First-principles data

Task: estimate the PBEsol result for Mg2HgZn3Se6 (P3m1).
Answer: lowest Γ-point phonon frequency excluding acoustic modes (imaginary reported as negative) 21.11 cm-1, average κL at room temperature 2.703 W m-1 K-1, basal-plane (⊥ c) lattice thermal conductivity at room temperature 3.570 W m-1 K-1 and isotropic average of the lattice thermal conductivity tensor at room temperature in the absence of isotopic disorder 2.804 W m-1 K-1

Q: What does PET-MAD-S 1.6 (machine-learned potential) give for Sc2SbS (P-6m2)?
A: The V/N is 21.9 Å³ per atom.